- RuSr₂H₆ [Fm-3m], (111) facet, film 13.0 angstroms in thickness: PBEsol IP 3.4 eV